At the BLYP level, CrPd6Sn [P4/mmm] shows a D(E) averaged from about 0.4 eV below to about 0.4 eV above E_F of 0.927 states/eV per atom, a spin polarisation in the vicinity of the Fermi level of 43.97 % and a largest on-site spin moment of 3.043 μB. According to PBEsol, the Au3In4Bi3(11-20) surface [P3m1] (4.4 Å thick film) has a D(E) averaged from about 0.2 eV below to about 0.2 eV above E_F of 0.173 states/eV per atom.